First-principles data

## the reaction RhCl(PF3)2* + Si* → Rh(PF3)2* + SiCl* on Si-terminated MnP-type RhSi(011) (axes b < a < c)
harmonic transition-state theory on optB88-vdW//rev-vdW-DF2 results
remark: the same calculation in rev-vdW-DF2 missed its lab check on barriers
log10 of the backward rate constant in site⁻¹ s⁻¹ at 300 °C and unit coverages: 7.6

## reaction SiCl3I* → SiCl2I* + Cl* on Ru/Si-terminated CsCl-type RuSi(110)
harmonic transition-state theory on RPBE//rev-vdW-DF2 results
remark: only an estimate, as no saddle converged
log10 of the backward rate constant in site⁻¹ s⁻¹ at 300 °C and unit coverages: 0.2
log10 of the reaction probability per incident gas molecule at 300 °C: -11.9

## elementary step SiI2OCH(CH2N(CH3)2)(CH3)* → SiI2* + dmap* over Ni-terminated δ-Ni2Si(100) in the b < a < c setting, dmap: 1-dimethylamino-2-propoxide
harmonic transition-state theory on optB88-vdW//rev-vdW-DF2 results
remark: the same calculation in rev-vdW-DF2 missed its lab check on barriers; a bond is so stretched that an adsorbate may be little more than its pieces; a lower path, on which other bonds change too, may exist
log10 of the backward rate constant in site⁻¹ s⁻¹ at 300 °C and unit coverages: 3.5

## HF* → F* + H* on F-precovered Mo(110) (7.1 F atoms/nm²), 1.12 nm² surface supercell
harmonic transition-state theory on rev-vdW-DF2 results
remark: this method missed its lab check on clean surfaces' barriers; the layer rearranges into a higher form than its reference, and a lower one may exist
log10 of the backward rate constant in site⁻¹ s⁻¹ at 300 °C and unit coverages: -0.6

## *Al(CH3)3Cl + *ScCl2 → *Al(CH3)2Cl + *Sc(CH3)Cl2 on the mixed Al/Sc-terminated Al3Sc(111) surface
harmonic transition-state theory on RPBE//rev-vdW-DF2 results
remark: the saddle is only one stage's, and another may be higher; DFT didn't follow the whole path
log10 of the backward rate constant in site⁻¹ s⁻¹ at 300 °C and unit coverages: 6.6

## the reaction RuF* → Ru* + F* on Ru(0001) precovered with 23.6 B per nm², 1.02 nm² cell
harmonic transition-state theory on rev-vdW-DF2 results
remark: this method missed its lab check on clean surfaces' barriers; the surface itself rearranges; the layer rearranges into a lower form than its reference; the layer has a lower arrangement that the search missed; the search may have missed a lower arrangement of the layer; only an estimate, as no saddle converged
log10 of the backward rate constant in site⁻¹ s⁻¹ at 300 °C and unit coverages: 7.9

## reaction Mo((CH3)3CN)2(NH)* → Mo((CH3)3CN)2* + NH* on Mo/N-terminated β-Mo2N(001)
harmonic transition-state theory on r²SCAN+rVV10//rev-vdW-DF2 results
remark: the same calculation in rev-vdW-DF2 missed its lab check on barriers; the program warned about an electronic state
log10 of the backward rate constant in site⁻¹ s⁻¹ at 300 °C and unit coverages: 0.0

## reaction HCl* → Cl* + H* on Si-terminated tetragonal MoSi2(112) precovered with 8.1 Cl per nm², 1.24 nm² surface supercell
harmonic transition-state theory on RPBE//rev-vdW-DF2 results
remark: the surface itself rearranges; the layer has a lower arrangement that the search missed; counts from the reactant's rearranged layer; the top may be too high, as its layer is in a higher form than the reactant's; may include a further rebuilding of the surface
log10 of the backward rate constant in site⁻¹ s⁻¹ at 300 °C and unit coverages: 2.9

## the reaction SiH4* + I* → SiH3* + HI* on Si-terminated TaSi2(10-12)
harmonic transition-state theory on RPBE//rev-vdW-DF2 results
remark: the barrier may be far too high, as the path may not begin at the reactant's lowest pose
log10 of the backward rate constant in site⁻¹ s⁻¹ at 300 °C and unit coverages: 8.5

## reaction SiI3N(C(CH3)(NCH3))(CH3)* → Me-amd* + SiI3* on Sc/Si-terminated ScSi(010) (axes c < a < b), Me-amd: N,N'-dimethylacetamidinate
harmonic transition-state theory on r²SCAN+rVV10//rev-vdW-DF2 results
remark: the same calculation in rev-vdW-DF2 missed its lab check on barriers; the program warned about an electronic state; it probably has a faster way to split; only an estimate, as no saddle converged; a reactant or product has no intact minimum
log10 of the backward rate constant in site⁻¹ s⁻¹ at 300 °C and unit coverages: -16.4

## SiH2N(CH3)2(a) → SiHN(CH3)2(a) + H(a) on the Si-terminated (112) face of the tetragonal polymorph of WSi2
harmonic transition-state theory on RPBE//rev-vdW-DF2 results
remark: the surface itself rearranges
log10 of the backward rate constant in site⁻¹ s⁻¹ at 300 °C and unit coverages: 7.8

## reaction SiBr* + H* → HBr* + Si* on Si-terminated C54-TiSi2(111)
harmonic transition-state theory on r²SCAN+rVV10//rev-vdW-DF2 results
remark: the same calculation in rev-vdW-DF2 missed its lab check on barriers; the surface itself rearranges; only an estimate, as no saddle converged
log10 of the backward rate constant in site⁻¹ s⁻¹ at 300 °C and unit coverages: 8.9

## CH2* dissociation to CH* + H* on Si-terminated PtSi(011) (cell axes ordered b < a < c)
harmonic transition-state theory on r²SCAN+rVV10//rev-vdW-DF2 results
remark: the same calculation in rev-vdW-DF2 missed its lab check on barriers; the surface itself rearranges
log10 of the backward rate constant in site⁻¹ s⁻¹ at 300 °C and unit coverages: 0.3

## the reaction Al(CH3CH(CH2)CH3)2(CH3O)* → Al(CH3CH(CH2)CH3)(CH3O)* + CH3CH(CH2)CH3* on Al-terminated Al3Ta(110)
harmonic transition-state theory on r²SCAN+rVV10//rev-vdW-DF2 results
remark: the same calculation in rev-vdW-DF2 missed its lab check on barriers; the path may not begin at the reactant's pose
log10 of the backward rate constant in site⁻¹ s⁻¹ at 300 °C and unit coverages: 12.2
log10 of the reaction probability per incident gas molecule at 300 °C: 0.0

## surface reaction Al(CH3)2I_ads → Al(CH3)I_ads + CH3_ads over Cu(111)
harmonic transition-state theory on rev-vdW-DF2 results
remark: this method missed its lab check on barriers; a bond is so stretched that an adsorbate may be little more than its pieces
log10 of the backward rate constant in site⁻¹ s⁻¹ at 300 °C and unit coverages: 10.1

## reaction Al(CH3CH(CH2)CH3)3Br* + TiBr3* → Al(CH3CH(CH2)CH3)2Br* + Ti(CH3CH(CH2)CH3)Br3* on Al-terminated γ-TiAl(110)
harmonic transition-state theory on RPBE//rev-vdW-DF2 results
log10 of the backward rate constant in site⁻¹ s⁻¹ at 300 °C and unit coverages: 3.0

## decomposition of adsorbed SiCl3N(C(CH3)(NCH3))(CH3) to adsorbed N,N'-dimethylacetamidinate and adsorbed SiCl3 over Si-terminated NiSi2(111), Me-amd: N,N'-dimethylacetamidinate
harmonic transition-state theory on optB88-vdW//rev-vdW-DF2 results
remark: the same calculation in rev-vdW-DF2 missed its lab check on barriers; only an estimate, as no saddle converged
log10 of the backward rate constant in site⁻¹ s⁻¹ at 300 °C and unit coverages: -5.0
log10 of the reaction probability per incident gas molecule at 300 °C: -8.0

## cyclo[C(CH2CH3)(SiCl2)CHCHCHCH]* → cyclo[C(CH2CH3)(SiCl)CHCHCHCH]* + Cl* on Ni/Si-terminated NiSi(111)
harmonic transition-state theory on rev-vdW-DF2 results
remark: this method missed its lab check on barriers; the surface itself rearranges; the saddle has no imaginary mode on a rigid slab; the barrier may be too low, as DFT didn't follow the whole path
log10 of the backward rate constant in site⁻¹ s⁻¹ at 300 °C and unit coverages: 5.9

## N2* dissociation into 2 N* on the Co/Si-terminated CoSi(100) surface
harmonic transition-state theory on r²SCAN+rVV10//rev-vdW-DF2 results
remark: the same calculation in rev-vdW-DF2 missed its lab check on barriers; the energy of spin polarization is rev-vdW-DF2's; the slab's lower magnetic state isn't used
log10 of the backward rate constant in site⁻¹ s⁻¹ at 300 °C and unit coverages: -4.6

## reaction CuCl* → Cu* + Cl* on Al-terminated θ-CuAl2(001) precovered with 2.7 Al per nm², 1.46 nm² surface supercell
harmonic transition-state theory on RPBE//rev-vdW-DF2 results
remark: the saddle has no imaginary mode on a rigid slab
log10 of the backward rate constant in site⁻¹ s⁻¹ at 300 °C and unit coverages: 8.3
log10 of the reaction probability per incident gas molecule at 300 °C: 0.0

## the reaction O3* → O2* + O* on Ir(211)
harmonic transition-state theory on RPBE//rev-vdW-DF2 results
remark: it probably has a faster way to split; no saddle, as the path falls straight to the products
log10 of the backward rate constant in site⁻¹ s⁻¹ at 300 °C and unit coverages: -10.9
log10 of the reaction probability per incident gas molecule at 300 °C: 0.0

## reaction Ir(C2H4)2(Cp)* → Ir(cyclo[CCHCHCHCH])(C2H4)2* + H* on Si-terminated IrSi(011) (axes b < a < c)
harmonic transition-state theory on r²SCAN+rVV10//rev-vdW-DF2 results
remark: the same calculation in rev-vdW-DF2 missed its lab check on barriers
log10 of the backward rate constant in site⁻¹ s⁻¹ at 300 °C and unit coverages: -7.5
log10 of the reaction probability per incident gas molecule at 300 °C: 0.0

## the reaction Al(CH3)3Cl* + RhCl2* → Al(CH3)2Cl* + Rh(CH3)Cl2* on Rh(111)
harmonic transition-state theory on r²SCAN+rVV10//rev-vdW-DF2 results
remark: the same calculation in rev-vdW-DF2 missed its lab check on barriers; only an estimate, as no saddle converged; the slab's lower magnetic state isn't used; further bonds break past the saddle
log10 of the backward rate constant in site⁻¹ s⁻¹ at 300 °C and unit coverages: -0.8

## the reaction AlH(CH3)* → Al(CH3)* + H* on Al/Rh-terminated RhAl(110)
harmonic transition-state theory on optB88-vdW//rev-vdW-DF2 results
remark: the same calculation in rev-vdW-DF2 missed its lab check on barriers
log10 of the backward rate constant in site⁻¹ s⁻¹ at 300 °C and unit coverages: 12.4

## the reaction RuCp2* → Ru(cyclo[CCHCHCHCH])(Cp)* + H* on Al-terminated RuAl(100)
harmonic transition-state theory on RPBE//rev-vdW-DF2 results
remark: the barrier may be too low, as DFT didn't follow the whole path
log10 of the backward rate constant in site⁻¹ s⁻¹ at 300 °C and unit coverages: -6.0
log10 of the reaction probability per incident gas molecule at 300 °C: -15.6

## CH3N(CH3)CHCHN(CH3)CH3(a) → CH3N(CH3)CHCN(CH3)CH3(a) + H(a) on the Co(0001) facet
harmonic transition-state theory on RPBE//rev-vdW-DF2 results
log10 of the backward rate constant in site⁻¹ s⁻¹ at 300 °C and unit coverages: 6.5
log10 of the reaction probability per incident gas molecule at 300 °C: -13.3

## AlF2I* → AlFI* + F* on Al/Co-terminated CoAl(110)
harmonic transition-state theory on r²SCAN+rVV10//rev-vdW-DF2 results
remark: the same calculation in rev-vdW-DF2 missed its lab check on barriers; a bond is so stretched that an adsorbate may be little more than its pieces; the slab's lower magnetic state isn't used
log10 of the backward rate constant in site⁻¹ s⁻¹ at 300 °C and unit coverages: 2.3

## the reaction Co(iPr-dad)2* → Co(iPr-dad)* + iPr-dad* on Si-terminated CoSi2(111), iPr-dad: 1,4-diisopropyl-1,4-diazabutadiene
harmonic transition-state theory on RPBE//rev-vdW-DF2 results
remark: DFT didn't follow the whole path
log10 of the backward rate constant in site⁻¹ s⁻¹ at 300 °C and unit coverages: -5.9
log10 of the reaction probability per incident gas molecule at 300 °C: -15.3